{"compound": "MnPdNiGa(100) slab", "space_group": "I4̄m2", "system": "9.5 Å thick film", "method": "LDA", "calculated bandgap energy [eV]": 0.0}
{"compound": "Ni₂SeTe₂(001) slab", "space_group": "P1̄", "system": "9.9 Å thick film", "method": "PBEsol", "work function φ [eV]": 4.6}
{"compound": "Ti₂TaCu₆(101̄0) slab", "space_group": "P6/mmm", "system": "12.6 Å thick film", "method": "r²SCAN+SOC", "density of states within about 0.2 eV of the Fermi energy [states/eV per atom]": 0.866}
{"compound": "CrRh₆Sn", "space_group": "P4/mmm", "system": "neutral Sn-site vacancy, 32 atoms/cell", "method": "r2SCAN", "density of states within about 0.4 eV of the Fermi energy [states/eV per atom]": 0.999, "spin polarization near the Fermi level [%]": 21.38, "net μ_spin per cell [μB]": 4.772, "max. atomic spin moment m_s [μB]": 2.647}